Simulation summary

gaseous OsBr, name: osmium monobromide; ωB97M-V//ωB97X-D3(BJ); Os 6s share of the extra electron's orbital in the relaxed anion 65 %; Os 5d share of the extra electron's orbital in the relaxed anion 32 %; root-mean-square radius of the extra electron's orbital in the relaxed anion 1.8 Å